Simulation summary

Ti adatom at a close-packed Pt(100) step
functional: RPBE
remark: the same calculation in r2SCAN+rVV10 missed its lab check on barriers; the adatom is metastable, as it's lower once it enters or rearranges the surface
hopping barrier on the upper terrace: 1.293 eV
hopping barrier along the step's foot: 0.874 eV
barrier for descending the step by a hop, from its upper edge: 1.430 eV
Ehrlich-Schwoebel barrier by a hop (descent saddle less terrace saddle): 0.418 eV
barrier for descending the step by exchange, from its upper edge: 0.271 eV
Ehrlich-Schwoebel barrier by exchange (descent saddle less terrace saddle): -0.741 eV

bixbyite indium sesquioxide, Ga_In-W_In associate, in its lowest form at each charge
functional: DD-r2SCAN
remark: not checked against measurements
lowest principal value of the elastic dipole (positive if it expands the crystal) (charge +3, Fermi level at the valence band top): -9.3 eV
middle principal value of the elastic dipole (positive if it expands the crystal) (charge +3, Fermi level at the valence band top): -8.6 eV
highest principal value of the elastic dipole (positive if it expands the crystal) (charge +3, Fermi level at the valence band top): -7.5 eV

inward diffusion of H at the TiN(100) surface, 1.4 H atoms/nm², from its most stable site up to 2.15 Å deep to that 2.15 to 4.3 Å deep
functional: RPBE on rescaled rev-vdW-DF2 geometries
remark: not checked against measurements
overall barrier (without zero-point energy): 1.06 eV

the second intermediate in the aqueous cleavage of the Si-N bond of Si(NH2)F2-N(SiH3)2 (a cluster model of silicon nitride) by H2PO4⁻, 3 further explicit waters, etchant at 1 mol/L, associative path; at this point: adduct
functional: B3LYP-D4/C-PCM
Si-N distance (bond to the leaving group): 1.735 Å
Si-O distance (new bond): 1.664 Å
angle between the new bond and the bond to the leaving group: 124 degrees

the aqueous oxidation of the In-As bond of In(OH)2(H2O)-AsH2 (a cluster model of InAs) by H2O2, 4 further explicit waters, etchant at 1 mol/L, multistep oxidation
functional: ωB97M-V/SMD//B3LYP-D4
remark: this method missed its lab check; the change with temperature is unreliable; B3LYP-D4 and ωB97M-V disagree, so the saddle may be misplaced; probably too high, as this functional overestimates saddles with a long O-O bond; the metal has fewer neighbors than in many solids, so may react far more easily than its film; the metal may hold too few waters; ωB97M-V's barriers on metals are below measured ones
Gibbs energy barrier at 80 °C (largest rise from the reactants or any minimum reached first): 122.6 kJ/mol
log10 of the Eyring rate per bond in s⁻¹ (80 °C, 1 mol/L of etchant): -5.3

C vacancy near the interface of SiO2 on the polar faces of 4H-SiC (model 3), 3.8 Å into the 4H-SiC from interface 1, the Si face, (0001), of 4H-SiC against SiO2, at a site bonded to 4 Si
functional: HSE
remark: one site in one model; shallow levels aren't counted
stable charge with the Fermi level at the VBM of 4H-SiC: 2 e
stable charge with the Fermi level at the CBM of 4H-SiC: -2 e

O vacancy with added N near the amorphous Al2O3/amorphous In3GaZn2O8 interface, 2.6 Å into the amorphous In3GaZn2O8 from interface 1
functional: HSE
remark: one site in one model; a metastable level; the glass itself may hold the carrier; the defect moves or rebonds away from this site; includes a wider rearrangement of the stack; this method missed its lab check
transition level above valence band of amorphous In3GaZn2O8 (+4/+3): 2.14 eV

MgSiO3 glass, reaction Si-O + HCl → Si-Cl + H-O of one molecule with one Si-O bond, at one 1.62 Å bond picked as typical, with the attacked Si bonded to 4 O, and the leaving O to 1 Si and 2 Mg at angles of 97° and 129° to the bond
functional: PBE0-D3(BJ) on r2SCAN+rVV10 geometries
remark: a learned potential made the glass; the molecule splits at another bond first
calculated gap of the cell at Γ (in the product): 6.42 eV

interstitial H near the interface of SiO2 on the polar faces of GaN, 1.8 Å into the amorphous SiO2 from interface 1, the Ga face, (0001), of GaN against SiO2, bonded to 1 O at charge +1, bonded to 1 Si at charge -1
functional: TASK
remark: one site in one model; includes a wider rearrangement of the stack; the H stays a proton, with its electrons on the stack's own atoms; its depth differs with its charge; the same calculation in HSE06 missed its lab check
effective correlation energy U (charge 0): -2.01 eV

TiSi2 (Cmcm), Cr on Si's site, the lowest of the inequivalent sites
functional: optB86b-vdW on r2SCAN geometries
remark: not checked against measurements
solution energy (against bulk Cr and bulk Si): 1.28 eV

bare RuO2(110) surface, ordered monolayer of the phosphonic acid C18H39O3P (R-PO(OH)2 → RPO3H* + H*, R = octadecyl, H* on a surface anion), 5.1 molecules per nm², 2 per cell
functional: optB88-vdW on rev-vdW-DF2 geometries
remark: this kind of calculation missed its lab check; r2SCAN+rVV10's magnetism here may be an artefact; such changes were mostly too negative; noisy by about 0.05 eV; not every molecule is bonded to the surface; protons moved, so the layer isn't quite the equation's product; without spin, though the layer may be magnetic
change in work function on coating: -0.81 eV

4-atom In cluster on clean beta-phase Si3N4(0001), unreacted with the surface
functional: rev-vdW-DF2
remark: the same calculation in r2SCAN+rVV10 missed its lab check; the surface is metastable, as it has a lower form
energy of the heaped or upright form less the flat-lying form: 0.76 eV

diffusion of the pair of substitutional Mo and a vacancy on Al sites along the Σ5 (310)[001] symmetric tilt grain boundary in L12 Al3Sc
functional: GGA-PBEsol
remark: not checked against measurements
migration barrier (along [001]): 2.72 eV
migration barrier (along [1-30]): 4.11 eV
migration barrier in the easiest direction minus the bulk's: 0.76 eV
migration barrier in the easiest direction minus the bulk's, plus the segregation energy: -1.76 eV

amorphous Zr2Al2O7, one N2 molecule, at one cell's lowest site, centred 1.53 Å from the nearest atom of the undisturbed glass, closest contact N to O 2.24 Å
functional: r2SCAN on r2SCAN+rVV10 geometries
remark: not checked against measurements; a learned potential made the glass; bonds of the glass change; for the intact gas, which may also react with the glass
solution energy (from the free gas, negative if bound): 2.16 eV

zinc blende GaN co-doped with 12.5% Zn and 12.5% Ge on the cation sites, stress-free, one quasi-random Ga36Zn6Ge6N48 cell
functional: r2SCAN+rVV10
volume per cation site: 22.66 Å³

4H-carborundum, aluminum on the silicon site adjacent to vanadium on the silicon site, 4H polytype, charge -1, spin 1/2, on the hexagonal site of Si and the quasi-cubic site of Si, about Cs symmetry, nucleus: Si with 4 C at 1.86 to 1.89 Å, 3.1 Å from the atom with the most spin, mean of 4 alike
functional: HSE
net spin on the atom (in its Voronoi cell): 0.007 electrons
net s spin on the atom (in its PAW sphere): 0.003 electrons
net p spin on the atom (in its PAW sphere): 0.004 electrons

SiH3Cl(ads) → SiH3(ads) + Cl(ads) on Si-terminated NiSi2(111), PF3-precovered at 1.7 nm⁻², 1.15 nm² cell
functional: optB88-vdW//rev-vdW-DF2
remark: the same calculation in rev-vdW-DF2 missed its lab check on clean surfaces' barriers; an adsorbed state may be short-lived; only an estimate, as no saddle converged
reverse activation barrier from the separately adsorbed products: 1.54 eV

In-Ga-Zn oxide (amorphous, 5:1:6 metal atomic ratio), H atom (neighbours Zn at 1.60 Å (which has 3 O), Zn at 1.69 Å (4 O); nearest O at 2.27 and 2.57 Å) at an O vacancy with one H 2.4 Å away (charge 0; as H on metal; the missing O was bonded to 2 In and 2 Zn; the metals nearest to the vacant site are In at 1.8 Å, In at 2.0 Å, In at 2.5 Å, Zn at 2.5 Å and Zn at 2.8 Å)
functional: HSE06 on r2SCAN geometries
remark: not checked against measurements; a learned potential made the glass; it may ionize in a larger cell; this form is never the stable one in HSE06
isotropic ¹H hyperfine coupling: 57.7 MHz
principal ¹H hyperfine value (smallest in size): 55.9 MHz
principal ¹H hyperfine value (middle in size): 56.0 MHz
principal ¹H hyperfine value (largest in size): 61.2 MHz

Pt(111)/Pca2_1-Hf0.5Zr0.5O2(111)/Pt(111) junction in short circuit, 6 cation planes thick, ordered alloy, fcc Pt strained to fit the film, abrupt single-domain model, polarization counted from cubic fluorite, with 1/2 H added for each outermost cation at its top interface, polarized toward the top interface
functional: r2SCAN+rVV10
remark: not checked against measurements
mean out-of-plane polar cation-anion offset in the bulk: 0.17 Å

antiferrodistortive strontium titanium oxide, Vac_Ti defect, net spin 1 μB at charge -1 and 0 μB at charge -2, in a metastable form at charge -2
functional: HISS
remark: one charge is never the lowest (negative U); depends on the cell's size; may include a distortion of the host itself; this method missed its lab check
transition level above valence band (-1/-2): 2.28 eV
transition level below conduction band (-1/-2): 1.78 eV

aqueous-phase silicon–nitrogen bond hydrolysis assisted by NH3 in silicon nitride modeled as the Si(NH2)F2-N(SiH3)2 cluster, 3 further explicit waters, etchant at 1 mol/L, associative path
functional: ωB97M-V/SMD//B3LYP-D4
remark: this method missed its lab check; ωB97M-V's Si-N barriers are far below those from measured etch rates
Gibbs energy barrier at 25 °C (largest rise from the reactants or any minimum reached first): 34.5 kJ/mol
log10 of the Eyring rate per bond in s⁻¹ (25 °C, 1 mol/L of etchant): 6.7
log10 of the second-order Eyring rate constant per bond in L mol⁻¹ s⁻¹ (25 °C, dilute limit): 6.7

clean Si(001)-(2×1) surface, band of the Si-H stretch of SiH bonded to three Si (one mode per cell) at the reacting site after the step SnH4(g) → SnH3* + H* (at neighbouring atoms of two dimers in one row (bare Si and bare Ge)), 2.4 nm² cell
functional: r2SCAN+rVV10
remark: the product may have lower forms
harmonic wavenumber: 2166 cm-1
anharmonic wavenumber (Morse estimate): 2085 cm-1
harmonic wavenumber with D in place of H: 1558 cm-1

reaction cyclo[CH(Si)CHCHCHCH]* → (Cp)* + Si* on Co/Si-terminated CoSi2(110)
functional: rev-vdW-DF2
remark: not checked against measurements
reaction energy (each species adsorbed separately): -0.09 eV

bare AlN(10-10) surface, C atom (bonded to 3 H and C; 2.5 Å above the adsorbate-free surface's top heavy atom) of intact adsorbed AlEt3, coverage 1.08 per nm²
functional: PBEsol ΔSCF on r2SCAN+rVV10 geometries
remark: its lab check passed, but had no case like this; partly dissociated, with a bond stretched by over 18%; at best metastable, as a reacted form is lower
core-level C 1s binding energy (from the vacuum level of the adsorbate-free surface, calibrated to one measured line): 289.77 eV

amorphous In-Ga oxide (In:Ga = 1:2), O atom (neighbours Ga at 1.84 Å (which has 4 O), Ga at 1.84 Å (4 O), Ga at 1.89 Å (5 O)), defect-free, quenched sample 3, 1 eV broadening, energy scale calibrated to ZnO's measured peak
functional: r2SCAN with half a core hole
remark: not checked against measurements; a learned potential made the glass
peak cross-section of the O K-edge absorption (1st of 2 peaks): 1.37 Mb
peak cross-section of the O K-edge absorption (2nd of 2 peaks): 0.41 Mb

Ag substituting for Cu at the (112)[1-10] symmetric tilt grain boundary in θ-CuAl2, one solute atom per 0.83 nm²
functional: GGA-PBEsol
remark: not checked against measurements; the fracture surfaces are metastable
Rice-Wang change in the work of separation per solute atom (negative if embrittling) (solute left where the cleavage finds it): -0.25 eV

In-Ga-Zn oxide (amorphous, 1:4:1 metal atomic ratio), Ga atom (bonded to 4 O; 3.91 Å from the defect) at interstitial H (charge -1; as H on metal; nearest metals Ga at 1.7 Å, Zn at 1.8 Å, Ga at 2.8 Å, Ga at 3.0 Å and Ga at 3.1 Å)
functional: HSE06 on r2SCAN geometries
remark: such values missed their lab check; a learned potential made the glass; usually not the lowest form at this charge; the sign means little, as η is near 1
quadrupole coupling C_Q of ⁷¹Ga: -9.1 MHz

Cu diffusion in bulk Al
functional: r²SCAN
remark: this method missed its lab check
activation energy including any defect formation: 1.39 eV

unsupported 8-cation-layer Hf0.5Zr0.5O2 (100) slab cleaved from the tetragonal P42/nmc phase, indexed on a 3.6 × 3.6 × 5.2 Å cell, Hf and Zr in alternate planes, with 1 × (3 O replaced by 2 N) on each face per 37 Å² cell
functional: LDA on r2SCAN+rVV10 geometries
remark: not checked against measurements; the bare film is only metastable; it may have no barrier to the lower form; only metastable
energy change from the bare film (per 3 O replaced by 2 N, taking up NH3 and giving off H2O, negative if favorable): 4.240 eV

tetragonal (P42/nmc) Hf0.5Zr0.5O2 with Sr on 6.25% of the cation sites and compensating vacancies on 3.12% of the O sites, clamped to the polar phase's (001) plane at 0% biaxial strain, in its own lowest orientation, one quasi-random Hf15Zr15Sr2O62 cell
functional: DFT-LDA
remark: the same calculation in r2SCAN+rVV10 missed its lab check; the tetragonal cell is distorted, and is tetragonal only on average
energy relative to the polar Pca21 film: -15.2 meV per formula unit

α-cristobalite SiO2(101) with 4.9 single silanols per nm², band of the bend of OH bonded to Si (mixed with the Si-O stretch of OH bonded to Si; motion of the slab's own bonds; the higher in wavenumber of 2 such; 2 modes per cell) at the reacting site before the step Al-O-H* + HfCl4 → Al-O-HfCl3* + HCl (earlier: AlMe3 monomer binds at O-H and loses Me as CH4, then H2O replaces the grafted group's Me with OH, releasing CH4 (twice)), 1.6 nm² cell
functional: GGA-PBEsol
remark: not checked against measurements
infrared intensity (per cell, field normal to the surface): 19 km/mol

heavily doped InSb (F-43m) with 1.56% substitution of In by Si ([Si] = 2.3×10²⁰ cm⁻³), periodic array of neutral dopants, at the undoped r2SCAN+rVV10 lattice, no spin-orbit coupling
functional: TASK on r2SCAN geometries
remark: the same calculation in HSE06 missed its lab check; the sampled k-points may miss some valleys
Fermi level above the valence band edge: 1.263 eV
rise of the absorption edge: 0.923 eV
optical effective mass of the electrons: 0.176 m_e
unscreened plasma energy: 1.33 eV